{"compound": "Ir thermal ALD process Ir(CH2CHCH2)3/O2/H2 on Ir(211)", "system": "doses: 10 Pa for 2 s then 100 Pa for 10 s then 100 Pa for 10 s, with 5 s purges", "method": "a mean-field microkinetic model on rev-vdW-DF2 (worse than guessing on published processes)", "remark": "this model missed its lab check; every site acts as a step edge in the model; the precursor already loosens a ligand as it lands; the model has no sink for the precursor's carbon, so any that stays limits growth; unlimited, CVD-like growth from an endless supply of gas, with solid C favoured; may be a numerical spike", "net Ir growth per cycle at 100 °C [atoms/nm²]": 62}
{"compound": "bare non-crystalline InGaZnO4", "system": "C atom (in C2H3O2; bonded to 2 O and C) of reacted acetic acid (split into C2H3O2 (on In and Zn) and H (on O)), 0.86 nm⁻² coverage", "method": "r2SCAN ΔSCF on r2SCAN+rVV10 geometries", "remark": "not checked against measurements; one small patch, and a learned potential made the glass; other products may be lower; less sure, as electrons probably drifted into a level that the hole pulls down", "C 1s binding energy minus that of C bonded to 2 O and C in gaseous AcOH [eV]": -0.53, "C 1s final-state shift vs. C with 2 O and one C as nearest neighbors in AcOH vapor [eV]": -2.00}
{"compound": "ligand-exchange equilibrium [Hg(NH3)3(H2O)2]²⁺ + NH3 ⇌ [Hg(NH3)4]²⁺ + 2 H2O in water", "method": "ωB97M-V/SMD//B3LYP-D4 with 12 explicit outer waters", "remark": "this method missed its lab check; the method's mean absolute error on like measurements is 1.8 log units", "binding constant expressed as log10 K at 25 °C": 2.2, "standard molar Gibbs energy of reaction at 25 °C [kJ/mol]": -12.3}
{"compound": "cell of 16 MgO formula units in the NaCl structure with 2 Be substituting for Mg", "system": "single SQS, (001) film under +1% biaxial strain, space group P1", "method": "r2SCAN+rVV10", "remark": "not checked against measurements", "ECN of Mg": 5.8, "maximum Mg displacement from the ideal position [angstrom]": 0.13, "maximum O displacement from the ideal position [angstrom]": 0.21}
{"compound": "oxidation of the Ge–Si bond in the SiGe cluster model Ge(GeH3)2(OH)-SiH3 by H2O2 in aqueous solution", "system": "3 more waters included explicitly, 1 mol dm⁻³ etchant, oxidation proceeds stepwise", "method": "LC-ωPBE-D3(BJ)/SMD//B3LYP-D4", "remark": "this method missed its lab check; the change with temperature is unreliable; ωB97M-V's barriers for Ge and SiGe are far above those from measured etch rates", "log10 of the per-bond transition state theory rate in s⁻¹ at 80 °C in 1 M etchant": -7.3}
{"compound": "NbS", "space_group": "P-6m2, #187", "system": "(11-20)-oriented single crystal, current direction [0001], completely diffuse boundary scattering at the surfaces", "method": "r2SCAN + a Boltzmann size-effect model", "remark": "not checked against measurements; its bulk resistivity comes from a calculation that missed its lab check", "thin-film resistivity at 295 K and 5 nm thickness [μΩ-cm]": 17.7, "thin-film resistivity at 295 K and 10 nm thickness [μΩ-cm]": 15.2, "thin-film resistivity at 295 K and 20 nm thickness [μΩ-cm]": 14.0}
{"compound": "ZrN", "space_group": "Fm-3m, #225", "system": "self-supporting film (orientation (100), thickness 0.23 nm), 1-atom-thick layer", "method": "PBEsol on rescaled r2SCAN geometries", "remark": "a slightly lower magnetic state may exist", "electronic density of states at the Fermi energy, N(E_F) [states/(eV atom)]": 0.848}
{"compound": "an antiparallel bilayer of WSe2 in AbA CbC stacking", "system": "sites lettered from the bottom, anions in capitals", "method": "HSE06-D3(BJ) on r2SCAN+rVV10 geometries", "remark": "not checked against measurements; sensitive to the layer spacing, which this method didn't relax", "total energy minus that of the AbA BaB stacking sequence [meV per unit cell]": 37.67}